Calculated properties

Calculations on an O atom (bonded to 1 In and 2 Ga; to 1 In and 3 Ga without the defect; 2.16 Å from the defect) at an O vacancy holding two H (charge +2; as one H on metal and a hydroxyl; the missing O was bonded to 2 Ga and 1 Zn; nearest metals Ga at 2.0 Å, Zn at 2.1 Å, Ga at 2.5 Å, Ga at 3.1 Å and In at 3.4 Å) in glassy InGaZnO4 with HSE06 on r2SCAN geometries (remark: such values missed their lab check; a learned potential made the glass) yield a C_Q(¹⁷O) of -3.38 MHz.